Calculated properties

HCP Ru (0001)/BCC Mo (110) heterostructure, lowest-energy of 3 small configurations, bottom to top, 15:14 surface-cell matching, strain up to 1.4%, close-packed rows rotated 11° between crystals, ~50% of atoms randomly swapped between the two interface planes by LAK + Landauer transport (remark: the same calculation in r2SCAN missed its lab check on sharp joins of pure metals; the mixing is imposed, and needn't be stable) → area-normalized resistance 0.959 fΩ m², average electron reflection coefficient, incident from the bottom Ru 64.9 %, mean probability of electron backscattering into the upper Mo for incidence from that side 48.2 %, Landauer conductance divided by cross-sectional area 0.5895 ×10¹⁵ S/m²
3-atomic-layer N-terminated rock-salt TiN(111) interlayer between two C11b-type MoSi2(110) slabs, stack listed bottom to top, 3:7:3 surface unit cells, maximum strain 0.8%, twist between close-packed rows of successive crystals 19° then 19° by r2SCAN + Landauer transport (remark: this method missed its lab check on sharp joins of pure metals; an idealized interface; sensitive to the cell, as the crystal has few channels) → area-normalized resistance 19.6 fΩ m², 1 − T̄ (T̄ = mean electron transmission probability) 69.1 %, Landauer conductance divided by cross-sectional area 0.03529 ×10¹⁵ S/m²
CsCl-type RuAl(110)/7.9 C atoms per nm²/CsCl-type RuAl(110) junction, from bottom to top, no twist between close-packed directions by r2SCAN + Landauer transport (remark: this method missed its lab check on sharp joins of pure metals; an idealized interface; it has moments that may be an artifact; a lower structure may exist) → area-normalized resistance 1.71 fΩ m², 1 − T̄ (T̄ = mean electron transmission probability) 69.9 %, Landauer conductance divided by cross-sectional area 0.4082 ×10¹⁵ S/m²
the Σ3 (552)/(112)[1-10] asymmetric tilt grain boundary in CsCl-type RhAl by LAK + Landauer transport (remark: the same calculation in r2SCAN missed its lab check on pure metals' clean boundaries) → area-normalized resistance 2.99 fΩ m², mean electron reflection probability for incidence from the (552) grain 54.4 %, mean electron reflection probability for incidence from the (112) grain 55.6 %, Landauer conductance divided by cross-sectional area 0.1840 ×10¹⁵ S/m²
Σ9(5 5 11)/(1 1 13)[1-10] asymmetric tilt GB in fcc Cu by LAK + Landauer transport (remark: the same calculation in r2SCAN missed its lab check; may depend on the cell's size) → area-normalized resistance 0.128 fΩ m², mean electron reflection probability for incidence from the (5 5 11) grain 13.2 %, mean electron reflection probability for incidence from the (1 1 13) grain 11.8 %, Landauer conductance divided by cross-sectional area 0.9798 ×10¹⁵ S/m²
Σ37 (743)[-111] symmetric tilt grain boundary in fcc Rh by r2SCAN + Landauer transport (remark: this method missed its lab check) → area-normalized resistance 0.407 fΩ m², 1 − T̄ (T̄ = mean electron transmission probability) 48.5 %, Landauer conductance divided by cross-sectional area 1.190 ×10¹⁵ S/m²
hcp Ru(0001) / C40 NbSi2(0001) junction, bottom-to-top order, commensurate at 3:1 surface unit cells, ≤1.2% strain, close-packed directions aligned by LAK + Landauer transport (remark: the same calculation in r2SCAN missed its lab check on sharp joins of pure metals; an idealized interface; a lower structure may exist) → area-normalized resistance 3.45 fΩ m², average electron reflection coefficient, incident from the bottom Ru 88.7 %, R̄ (incident from the upper NbSi2) 43.4 %, Landauer conductance divided by cross-sectional area 0.1915 ×10¹⁵ S/m²
Σ11 (77-1)/(-5-57)[1-10] asymmetric tilt grain boundary in rock-salt TiN by LAK + Landauer transport (remark: the same calculation in r2SCAN missed its lab check on pure metals' clean boundaries) → area-normalized resistance 1.22 fΩ m², mean electron reflection probability for incidence from the (77-1) grain 60.5 %, mean electron reflection probability for incidence from the (-5-57) grain 61.9 %, Landauer conductance divided by cross-sectional area 0.5006 ×10¹⁵ S/m²
the Si-terminated fluorite CoSi2(111) / 3.3 N atoms per nm² / Si-terminated fluorite CoSi2(111) junction, listed from the bottom up, close-packed rows parallel, the two leads aligned by LAK + Landauer transport (remark: the same calculation in r2SCAN missed its lab check on sharp joins of pure metals; an idealized interface; may not be converged; a lower structure may exist) → area-normalized resistance 1.45 fΩ m², 1 − T̄ (T̄ = mean electron transmission probability) 54.3 %, Landauer conductance divided by cross-sectional area 0.3750 ×10¹⁵ S/m²
sigma-11 coincidence site lattice boundary on (332) with symmetric tilt about [1-10] in fcc silver by r2SCAN + Landauer transport (remark: this method missed its lab check) → area-normalized resistance 0.170 fΩ m², 1 − T̄ (T̄ = mean electron transmission probability) 12.9 %, Landauer conductance divided by cross-sectional area 0.7573 ×10¹⁵ S/m²
symmetric tilt boundary on the (11-24) plane of hcp ruthenium, rotation axis [1-100] by PBEsol + Landauer transport (remark: the same calculation in r2SCAN missed its lab check) → area-normalized resistance 0.740 fΩ m², 1 − T̄ (T̄ = mean electron transmission probability) 56.4 %, Landauer conductance divided by cross-sectional area 0.7630 ×10¹⁵ S/m²
hcp Hf twin boundary with twin plane (21-33) by PBEsol + SOC + Landauer transport (remark: the same calculation in r2SCAN missed its lab check) → area-normalized resistance 2.21 fΩ m², 1 − T̄ (T̄ = mean electron transmission probability) 53.9 %, Landauer conductance divided by cross-sectional area 0.2440 ×10¹⁵ S/m²
bcc tungsten (110) junction containing 7 carbon atoms per square nanometre at the interface, from bottom to top, no twist between close-packed directions by PBEsol + Landauer transport (remark: the same calculation in r2SCAN missed its lab check on sharp joins of pure metals; an idealized interface) → area-normalized resistance 1.05 fΩ m², 1 − T̄ (T̄ = mean electron transmission probability) 48.3 %, Landauer conductance divided by cross-sectional area 0.4598 ×10¹⁵ S/m²
the fcc Ag(111) / hcp Ru(0001) junction, listed from the bottom up, matched at 12:13 surface cells, strained by up to 1.6%, each crystal's close-packed rows turned from the last one's by 16° by PBEsol + Landauer transport (remark: the same calculation in r2SCAN missed its lab check; an idealized interface) → area-normalized resistance 1.96 fΩ m², average electron reflection coefficient, incident from the bottom Ag 59.0 %, mean probability of electron backscattering into the upper Ru for incidence from that side 78.8 %, Landauer conductance divided by cross-sectional area 0.3509 ×10¹⁵ S/m²
the bcc Mo(110) / I4/mmm Pt2Si(112) junction, listed from the bottom up, matched at 6:2 surface cells, strained by up to 2.9%, each crystal's close-packed rows turned from the last one's by 16° by r2SCAN + Landauer transport (remark: this method missed its lab check on sharp joins of pure metals; an idealized interface) → area-normalized resistance 1.99 fΩ m², average electron reflection coefficient, incident from the bottom Mo 71.1 %, R̄ (incident from the upper Pt2Si) 58.2 %, Landauer conductance divided by cross-sectional area 0.3245 ×10¹⁵ S/m²
the fcc Ir(111) / 1 atomic plane of hcp Ru(0001) / fcc Ir(111) junction, listed from the bottom up, strained by up to 0.4%, close-packed rows parallel, the two leads twinned by PBEsol + SOC + Landauer transport (remark: the same calculation in r2SCAN missed its lab check on sharp joins of pure metals; an idealized interface) → area-normalized resistance 0.232 fΩ m², 1 − T̄ (T̄ = mean electron transmission probability) 29.7 %, Landauer conductance divided by cross-sectional area 1.281 ×10¹⁵ S/m²
Cu (fcc)/Pt2Si (I4/mmm) interface in the (111)/(112) orientation, bottom layer named first, 16:4 surface-cell coincidence, residual strain ≤ 2.4%, close-packed rows at 10° to those of the preceding crystal by r2SCAN + Landauer transport (remark: this method missed its lab check on sharp joins of pure metals; an idealized interface) → area-normalized resistance 1.02 fΩ m², average electron reflection coefficient, incident from the bottom Cu 57.4 %, R̄ (incident from the upper Pt2Si) 39.0 %, Landauer conductance divided by cross-sectional area 0.4748 ×10¹⁵ S/m²
N-terminated rock-salt TaN(111)/fcc Cu(111) interface, bottom layer named first, 9:13 surface-cell coincidence, residual strain ≤ 1.2%, close-packed rows at 14° to those of the preceding crystal by LAK + Landauer transport (remark: the same calculation in r2SCAN missed its lab check on sharp joins of pure metals; an idealized interface) → area-normalized resistance 2.73 fΩ m², mean electron reflection coefficient for incidence from the bottom TaN layer 82.9 %, mean probability of electron backscattering into the upper Cu for incidence from that side 74.1 %, Landauer conductance divided by cross-sectional area 0.2881 ×10¹⁵ S/m²
the hcp Ru(0001) / 7 atomic planes of N-terminated rock-salt TiN(111) / hcp Ru(0001) junction, listed from the bottom up, matched at 9:7:9 surface cells, strained by up to 1.6%, each crystal's close-packed rows turned from the last one's by 19° then 19° by LAK + Landauer transport (remark: the same calculation in r2SCAN missed its lab check on sharp joins of pure metals; an idealized interface) → area-normalized resistance 2.12 fΩ m², 1 − T̄ (T̄ = mean electron transmission probability) 78.4 %, Landauer conductance divided by cross-sectional area 0.3704 ×10¹⁵ S/m²
symmetric tilt boundary on the (10-16) plane of hcp rhenium, rotation axis [1-210] by r2SCAN + Landauer transport (remark: this method missed its lab check; may depend on the cell's size; the boundary changed form in its last relaxation; may not be converged) → area-normalized resistance 1.26 fΩ m², 1 − T̄ (T̄ = mean electron transmission probability) 64.9 %, Landauer conductance divided by cross-sectional area 0.5162 ×10¹⁵ S/m²
fcc Ir(111) / Pd3Si-terminated Fe2P-type Pd2Si(0001) junction, bottom layer named first, 16:3 surface-cell coincidence, residual strain ≤ 1.5%, close-packed rows at 21° to those of the preceding crystal by r2SCAN + Landauer transport (remark: this method missed its lab check on sharp joins of pure metals; an idealized interface) → area-normalized resistance 2.59 fΩ m², average electron reflection coefficient, incident from the bottom Ir 86.0 %, R̄ (incident from the upper Pd2Si) 47.0 %, Landauer conductance divided by cross-sectional area 0.2572 ×10¹⁵ S/m²
fcc Ir(111) / 1 atomic plane of bcc Ta(110) / fcc Ir(111) junction, layers given from bottom to top, coincidence supercell of 6:5:6 surface cells, strain ≤ 0.9%, close-packed directions rotated by 19° then 19° from one crystal to the next, both leads in the same orientation by r2SCAN + Landauer transport (remark: this method missed its lab check on sharp joins of pure metals; an idealized interface) → area-normalized resistance 0.995 fΩ m², 1 − T̄ (T̄ = mean electron transmission probability) 65.4 %, Landauer conductance divided by cross-sectional area 0.6567 ×10¹⁵ S/m²
symmetric tilt grain boundary (334)[1-10] of C11b-type WSi2 by PBEsol + Landauer transport (remark: the same calculation in r2SCAN missed its lab check on pure metals' clean boundaries; sensitive to the cell, as the crystal has few channels) → area-normalized resistance 14.7 fΩ m², 1 − T̄ (T̄ = mean electron transmission probability) 69.0 %, Landauer conductance divided by cross-sectional area 0.04705 ×10¹⁵ S/m²
asymmetric 54.0° grain boundary (-2 -11 8)/(-4 -1 2) (Σ63) in L12 Al3Sc by LAK + Landauer transport (remark: the same calculation in r2SCAN missed its lab check on pure metals' clean boundaries) → area-normalized resistance 1.94 fΩ m², mean electron reflection probability for incidence from the (-2 -11 8) grain 52.1 %, mean electron reflection probability for incidence from the (-4 -1 2) grain 52.7 %, Landauer conductance divided by cross-sectional area 0.2694 ×10¹⁵ S/m²